* Si0.5Ge0.5(100)-(2×1):Cl with one Cl per dimer atom, surface Si atom (bonded to 2 Si and Ge, and to O of the adsorbate; 3.4 Å below the adsorbate-free surface's top heavy atom) beside adsorbed atomic O, surface coverage 0.82 nm⁻²: r2SCAN ΔSCF on r2SCAN+rVV10 geometries (remark: one random arrangement of the alloy; a bond of the surface opens) core-level Si 2p3/2 binding energy (from the vacuum level of the adsorbate-free surface, calibrated to one measured line) 106.04 eV, core-level Si 2p3/2 binding-energy shift (relative to the substrate's own line) 0.73 eV, initial-state part of the Si 2p3/2 shift (relative to the substrate's own line) 0.37 eV, final-state (screening) part of the Si 2p3/2 shift (relative to the substrate's own line) 0.36 eV
* dimerized Si(100) (2×1) with a monolayer of F, one on each dimer atom, surface Si atom (bonded to F and 2 Si, and to O of the adsorbate; 1.4 Å below the adsorbate-free surface's top heavy atom) beside reacted HCOOH (inserted into a surface Si-Si bond), surface coverage 0.85 nm⁻²: r2SCAN ΔSCF on r2SCAN+rVV10 geometries (remark: other products may be lower) core-level Si 2p3/2 binding energy (from the vacuum level of the adsorbate-free surface, calibrated to one measured line) 107.42 eV, core-level Si 2p3/2 binding-energy shift (relative to the substrate's own line) 1.88 eV, initial-state part of the Si 2p3/2 shift (relative to the substrate's own line) 1.04 eV, final-state (screening) part of the Si 2p3/2 shift (relative to the substrate's own line) 0.84 eV
* clean monoclinic ZrO2(-111) surface, Si atom (in CH3Cl2Si; bonded to C and 2 Cl, and to O of the surface) of reacted SiMeCl3 (split into CH3Cl2Si (on O and Zr) and Cl (on Zr)), surface coverage 0.75 nm⁻²: r2SCAN ΔSCF on r2SCAN+rVV10 geometries (remark: its lab check passed, but had no case like this; other products may be lower) core-level Si 2p3/2 binding energy (from the vacuum level of the adsorbate-free surface, calibrated to one measured line) 108.03 eV
* θ-TaN(0001), with a full layer of NH in the places of the next N, Si atom (in C3H9Si; bonded to 3 C, and to N of the surface) of the adsorbed product of the step N-H* + SiMe3(NMe2) → N-SiMe3* + HNMe2, surface coverage 1.12 nm⁻²: RPBE ΔSCF on r2SCAN+rVV10 geometries (remark: its lab check passed, but had no case like this; an idealized termination; the program warned about the relaxation's electronic state; the slab is probably too thin, so it may be 0.4 eV off; the product may have lower forms; the hole is probably overscreened in this small cell) core-level Si 2p3/2 binding energy (from the Fermi level, calibrated to one measured line) 100.48 eV